{"compound": "Ti6Ga2BC", "space_group": "Fm-3m", "method": "PBEsol", "heat of formation [eV per atom]": -0.57}
{"compound": "Ag₅BiF₈", "space_group": "C2/m", "method": "LDA", "remark": "doubtful: it includes the strain energy of another functional's geometry", "heat of formation [eV per atom]": -1.33}
{"compound": "Rb₂KIrBr₆", "space_group": "Fm3̄m", "method": "PBEsol", "heat of formation [eV per atom]": -1.26}
{"compound": "SrCu", "space_group": "R3̄m", "method": "PET-MAD-S 1.6 (machine-learned potential)", "heat of formation [eV per atom]": -0.09}